With r2SCAN, we obtain for half-Heusler MnNiSb (F-43m) a crystallographic density D_x of 7.65 g/cm3, an E_hull (compound itself excluded from the hull) of -120 meV per atom, a cohesive energy E_c of 3.86 eV/atom and a density of states at the Fermi level of 0.29 per eV per atom. Experimentally, it has a density of 7530 kg/m³ (C1_b half-Heusler).
Calculations on UNi2Ge2 (I4/mmm) with r2SCAN yield a crystallographic density D_x of 10.30 g/cm3, an E_hull (compound itself excluded from the hull) of 13 meV per atom, a cohesive energy E_c of 5.03 eV/atom and a density of states at the Fermi level of 0.54 per eV per atom.
With r2SCAN, we obtain for K2LiRuH6 (P-3m1) a crystallographic density D_x of 2.23 g/cm3, an E_hull (compound itself excluded from the hull) of 80 meV per atom and a cohesive energy E_c of 2.66 eV/atom.
With r2SCAN+U, we obtain for Ca3Fe3(AsO4)4 (P2_1/c) a crystallographic density D_x of 3.94 g/cm3 and an E_hull (compound itself excluded from the hull) of 27 meV per atom.
Calculations on the titanium hydride Ti4H9 (I4/mmm) with r2SCAN yield a crystallographic density D_x of 3.86 g/cm3, an E_hull (compound itself excluded from the hull) of 46 meV per atom, a cohesive energy E_c of 3.52 eV/atom and a density of states at the Fermi level of 0.46 per eV per atom.
Calculations on chalcopyrite MgSiP2 with r2SCAN+rVV10 yield a crystallographic density D_x of 2.29 g/cm3, an E_hull (compound itself excluded from the hull) of -78 meV per atom and a cohesive energy E_c of 3.95 eV/atom. In the lab, MgSiP2 (I-42d) shows a density of 2.3 g/cm³ (chalcopyrite, 298 K, X-ray).
With r2SCAN, we obtain for ordered Ga0.5Al0.5As0.5P0.5 (R3m) a crystallographic density D_x of 3.90 g/cm3, an E_hull (compound itself excluded from the hull) of 32 meV per atom and a cohesive energy E_c of 3.74 eV/atom.
With r2SCAN, we obtain for the potassium ruthenium oxide K2RuO4 (Pnma) a crystallographic density D_x of 3.22 g/cm3, an E_hull (compound itself excluded from the hull) of 33 meV per atom and a cohesive energy E_c of 4.23 eV/atom.